{"formula": "TaSr2N3", "sg": "C2/c, monoclinic", "xc": "r²SCAN shifted to the HSE06 gap", "refractive index n at 18° from [100] (λ = 589 nm)": 2.39, "refractive index at 15° from [001] at a wavelength of 589 nm": 2.42, "refractive index along the b axis at 589 nm": 2.42}
{"formula": "PuRa2N3", "sg": "Cmcm, orthorhombic", "xc": "r²SCAN shifted to the HSE06 gap", "refractive index along the a axis at 589 nm": 2.97, "refractive index along the b axis at 589 nm": 2.59, "refractive index along the c axis at 589 nm": 2.32}
{"formula": "calcium titanium oxide (CaTiO3)", "sg": "P4mm, tetragonal", "experiment": "CaTiO3 (perovskite, Pnma): refractive index 2.34 (mean index)", "xc": "r²SCAN shifted to the HSE06 gap", "RI at 589 nm (polarization ⊥ c)": 2.20, "refractive index along the c axis at 589 nm": 2.17}
{"formula": "CrThSe3", "sg": "Pnma", "xc": "r²SCAN shifted to the HSE06 gap", "refractive index along the a axis at 589 nm": 3.82, "refractive index along the b axis at 589 nm": 3.23, "refractive index along the c axis at 589 nm": 3.76}
{"formula": "Al2Si2O7", "sg": "C2/c", "experiment": "Al2Si2O7 (high-pressure phase): refractive index 1.757 (at 589 nm, mean index, synthesised above about 100 kbar, possible OH content)", "xc": "r²SCAN shifted to the HSE06 gap", "refractive index n at 50° from [100] (λ = 589 nm)": 1.62, "refractive index at 28° from [001] at a wavelength of 589 nm": 1.63, "refractive index along the b axis at 589 nm": 1.63}
{"formula": "Li2LaGdF8", "sg": "I-4", "xc": "r²SCAN shifted to the HSE06 gap", "RI at 589 nm (polarization ⊥ c)": 1.48, "refractive index along the c axis at 589 nm": 1.49}
{"formula": "orthorhombic technetium hexafluoride", "xc": "r²SCAN+rVV10 shifted to the HSE06 gap", "refractive index along the a axis at 589 nm": 1.89, "refractive index along the b axis at 589 nm": 1.74, "refractive index along the c axis at 589 nm": 1.65}
{"formula": "Cd3GeBr8", "sg": "R-3m, rhombohedral", "xc": "r²SCAN+rVV10 shifted to the HSE06 gap", "RI at 589 nm (polarization ⊥ c)": 2.20, "refractive index along the c axis at 589 nm": 2.15}